First-principles data

| formula | symmetry | system | method | remark | result |
|---|---|---|---|---|---|
| Hf₂IrCo₂ | P4/mbm | - | DFT (PBEsol) | without LO-TO splitting | ω_max(Γ) 298 cm-1 |
| MgZr₂In(100) slab | I4/mmm | 4.4-Å-thick slab | HSE06 hybrid DFT | - | vacuum work function 3.45 eV |
| CaHf4Zn5 | P4/mmm | - | r2SCAN+SOC | doubtful: it includes the strain energy of another functional's geometry | ΔEf -0.21 eV per atom |
| D019 MoCo₃(0001) slab | P6₃/mmc | 4.0-Å-thick slab | DFT (PBEsol) | - | specific surface energy 2.89 J m⁻² |
| Cs2AgAs | Cmcm | neutral As vacancy, 32-atom cell, from the pure elements | r2SCAN meta-GGA | doubtful | defect formation enthalpy ΔHf 3.25 eV |
| Sr2AgCuO4 | P4/mmm | - | DFT (PBEsol) | - | C44 39.76 GPa; Poisson's ratio from the Hill-averaged bulk and shear moduli 0.271; polycrystalline longitudinal sound velocity 5.596 km/s; vt (polycrystal) 3.136 km/s; ΘD (elastic) 433.5 K |
| SrRh₂O₆ | P3̄1m | - | DFT-LDA | - | magnetic moment 0.01 μB per atom |
| SrScAgSSe2 | Cmcm | - | r2SCAN meta-GGA | - | V/N 23.1 Å3/atom |
| AuCu₅Sn₆ | R3̄ | - | r2SCAN meta-GGA | - | unit cell dimension a 7.245 Å; length of lattice vector c 15.32 Å; crystal density 8.777 g cm⁻³; average nearest-neighbor distance 2.594 Å; minimum interatomic distance 2.506 Å |
| MgCd₅Te₆ | P2 | neutral native magnesium interstitial, 24-atom supercell | DFT-LDA | - | largest single-site spin moment (m_max) 0.000 μB |
| Y₂FeZnC | P4/mmm | neutral yttrium-on-zinc antisite, 30-atom supercell | r2SCAN+rVV10 | doubtful | total spin magnetic moment of the cell 1.767 μB |
| Ti₄Co₇Ge₃Si₃ | R3m | neutral germanium-on-cobalt antisite (6-fold site), relative to the pure elements, supercell of 34 atoms | r2SCAN meta-GGA | - | defect formation enthalpy ΔHf 4.37 eV |
| CaPtSi | Pnma | (010) surface, 6.5 Å film | r2SCAN+SOC | - | vacuum work function 3.36 eV |
| Hf₃ZrN | Pm3̄m | - | DFT (PBEsol) | - | density of electronic states g(E) within roughly 0.4 eV on either side of the Fermi level 0.818 states/eV per atom |
| Pt₂In₃ | - | (0001)-oriented film, thickness of about 11 Å, with substitution of the outermost In by Sn | DFT-LDA | - | density of electronic states g(E) within roughly 0.2 eV on either side of the Fermi level 0.492 states/eV per atom |
| Ti₃S₄Te₂ | C2/m | - | vdW-DF3-opt1 | - | ΔEf -1.23 eV per atom |
| ScTiAg₄ | P4/mmm | platinum dopant on a silver site (next to 5 Ag, 4 Sc and 1 Ti), on 1 of 16 sublattice sites | MS0 | - | density of electronic states g(E) within roughly 0.4 eV on either side of the Fermi level 0.400 states/eV per atom; spin polarization ratio near the Fermi energy 9.23 %; total spin magnetic moment of the cell 3.365 μB; largest single-site spin moment (m_max) 0.725 μB |
| ScVFe₄ | F4̄3m | tungsten dopant on a scandium site, on 1 of 4 sublattice sites | r2SCAN meta-GGA | doubtful | density of electronic states g(E) within roughly 0.4 eV on either side of the Fermi level 0.843 states/eV per atom; spin polarization ratio near the Fermi energy -22.30 %; total spin magnetic moment of the cell 27.37 μB; largest single-site spin moment (m_max) 2.563 μB |
| HfSn₂PtS₈ | C2/m | - | DFT (PBEsol) | - | calculated max. energy gap near EF 0.660 eV; calculated E_LUMO − E_HOMO 0.660 eV |
| BeZn3Se2S2 | Cmm2 | - | DFT (PBEsol) | - | average high-frequency dielectric constant 6.459; long-wavelength refractive index n∞ averaged over polarisation directions 2.542 |
| La₂SbSe(112̄0) slab | R3̄m | 6.6-Å-thick slab | vdW-DF-cx | - | vacuum work function 3.01 eV |
| DyTlSe₂ | R3̄m | - | r2SCAN meta-GGA | - | density of electronic states g(E) within roughly 0.2 eV on either side of the Fermi level 0.794 states/eV per atom; avg. Fermi velocity vF 0.845 10⁵ m/s; spin polarization ratio near the Fermi energy -89.07 %; largest single-site spin moment (m_max) 4.725 μB |
| Zr₄FeAg | - | (110)-oriented film, thickness of about 9 Å, with substitution of the outermost Zr by Hf | HSE06 hybrid DFT | - | vacuum work function 3.28 eV |
| PdAg₃ | P6₃/mmc | - | DFT (PBEsol) | - | ΔEf -0.04 eV per atom |
| Ba₇SrPb₂Te₁₀ | Amm2 | - | PET-MAD-S 1.6 (machine-learned potential) | - | ΔEf -1.80 eV per atom |
| Zr₂Co₂Sn | - | (100)-oriented film, with a thickness of about 11 Å, orientation given in the ordered crystal's own axes | r2SCAN meta-GGA | - | density of electronic states g(E) within roughly 0.2 eV on either side of the Fermi level 0.674 states/eV per atom |
| CrMn₂Ni | P4/mmm | - | MEAM (force field) | - | C11 153.2 GPa; C12 167.5 GPa; C13 142.9 GPa; C33 177.5 GPa; C44 88.28 GPa |
| Ti₂MoAl | - | (110)-oriented film, thickness of about 14 Å, with substitution of the outermost Ti by W | DFT (PBEsol) | - | average nearest-neighbor distance 2.639 Å; thickness between the outermost atoms 12.05 Å; distance from a substituent to the closest unsubstituted atom of the slab 2.545 Å |
| ZnInAsSe | R3m | - | r2SCAN+SOC | - | calculated band gap 0.47 eV |
| In₂SeS | Pmn2₁ | free-standing 2D crystal, 1 monolayer | HISS | - | calculated band gap 2.85 eV |
| Mg₂Y₆C(001) slab | C2/m | 11.4-Å-thick slab | DFT (PBEsol) | - | vacuum work function 3.68 eV |
| Hf2TaS3Se3 | P3m1 | neutral Se vacancy (site 3 of 3), 36-atom cell, from the pure elements | rVV10 | - | defect formation enthalpy ΔHf 3.47 eV |